Simulation summary

- Heusler SnZrRu2: r²SCAN mass density 10.28 g/cc, energy above the convex hull of competing phases -194 meV atom⁻¹, E_coh per atom 6.04 eV per atom
- trigonal SnGa3LiP4 in P3m1, temperature: 300: Boltzmann equation in r²SCAN+rVV10 lattice thermal conductivity (κ_xx + κ_yy + κ_zz)/3 at 300 K (r2SCAN, BTE) 17.22 W/(m K), lattice thermal conductivity along the least conductive direction at 300 K (dispersion-corrected r2SCAN) 4.97 W/(m K), κ_L,max/κ_L,min (r2SCAN+vdW, 300 K) 4.7, mean relative phonon linewidth at 300 K (dispersion-corrected r2SCAN) 2.4 %, off-diagonal fraction κ_OD/κ_L at 300 K (BTE, r2SCAN) 0.54 %
- orthorhombic V5MnO12 in Amm2: r²SCANh net magnetic moment μ 0.44 μB/atom
- (0 0 1) monoclinic CuTeSeBr surface in P21/c: r²SCAN+rVV10 E_vac − E_VBM 5.49 eV
- cubic ordered Ga0.25Al0.75Sb in P-43m: derived from AMSET without the carriers' screening of phonons (r²SCAN's bands fitted to HSE06's, with spin-orbit coupling), and from the phonons' Boltzmann equation (r²SCAN+rVV10) figure of merit zT at 300 K and optimal hole doping, with κ_l from first principles 0.01
- In3AsTe3 in Cm: r²SCAN+rVV10 mass density 5.68 g/cc, energy above the convex hull of competing phases 9 meV atom⁻¹, E_coh per atom 3.04 eV per atom
- monoclinic V4KO9 in Pc: r²SCAN+U mass density 3.24 g/cc, energy above the convex hull of competing phases 57 meV atom⁻¹
- tetragonal Cd3NbZr2 in P4/mmm: r²SCAN shear modulus G 30 GPa, E 81 GPa
- (12-31) trigonal Sb2Te surface in P-3m1: r²SCAN+rVV10 surface energy σ 0.39 J/m2
- rhombohedral Y3CaO2N2 in R-3m: r²SCAN volume per atom 14.2 A^3/atom
- hexagonal Pb3Th5B in P63/mcm: r²SCAN B_0 76 GPa
- tetragonal Ga3Fe2N5 in I-4m2: GGA-PBEsol formation energy -0.33 eV per atom
- tetragonal WSi2O6 in I-42m: r²SCAN+U net magnetic moment μ 0.00 μB/atom
- (21-30) B8 BeSe surface: r²SCAN (remark: perhaps lowered by a distortion) surface energy σ 0.16 J/m2
- PbBi6O12 in P-1, (1-10) surface: r²SCAN (remark: perhaps lowered by a distortion) surface energy σ 0.41 J/m2
- GaAlP2 in P-4m2, temperature: 300: Boltzmann equation in the hybrid HSE06 directionally averaged HSE06 κ_L at 300 K 54.0 W/(m K), κ_L along the lowest-κ direction at 300 K (HSE06, BTE) 45.14 W/(m K), κ_ph anisotropy ratio (max/min, 300 K, HSE06-BTE) 1.29, average fractional linewidth Γ/ω at T = 300 K from the HSE06 phonon BTE 0.50 %, proportion of lattice thermal conductivity due to interband phonon tunnelling at 300 K (Boltzmann transport, HSE06) 0.00 %